DFT results

Task: estimate the PBEsol+D3(BJ) result for CClN in I4mm (at 1.5 GPa).
Answer: mean electron mass 1.06 m_e